Calculated properties

[r2SCAN meta-GGA] diffusion of the interstitial O along the coincidence interface of tetragonal MoSi2(110) with N-terminated wurtzite AlN(000-1), 4:9 supercell match, relative rotation 0.1°, with the strain (-2.8% and -3.1%) applied to AlN (remark: this method missed its lab check; an idealized interface): energy of the defect at the boundary minus that of the same defect in bulk MoSi₂ = -4.56 eV
[r2SCAN meta-GGA] diffusion of the interstitial C along the coincidence interface of tetragonal MoSi2(110) with bcc Ta(110), matched at 3:7 surface cells, rotated by 24.7°, Ta strained by 1.4% and -3.1% (remark: this method missed its lab check; an idealized interface; the defect probably lies lower away from the interface): energy of the defect at the boundary minus that of the same defect in bulk MoSi₂ = -4.91 eV